| Compound | Symmetry | Functional | Result |
|---|---|---|---|
| CoO(OH) | Pmn21 | r2SCAN+rVV10 | calculated minimum direct band gap 1.51 eV |
| NaPrTc2O6 | R32 | r2SCAN meta-GGA | E_form -2.25 eV per atom |